Formula; Symmetry; System; Theory; Remark; Result
Sr3ZrO5; I4/mcm, No. 140; (100) face; band alignment in G0W0 (on r2SCAN's bands); "a learned potential puts a cut that couldn't be used 0.11 J/m² lower; the crystal distorts in a learned potential"; "ionisation energy by G0W0 at the most stable face 3.21 eV; electron affinity by G0W0 at the most stable face -1.50 eV"
Al2SiTe; I-42d, No. 122; (110) face; band alignment in G0W0 (on r2SCAN's bands); -; "ionisation energy by G0W0 at the most stable face 5.83 eV; electron affinity by G0W0 4.00 eV"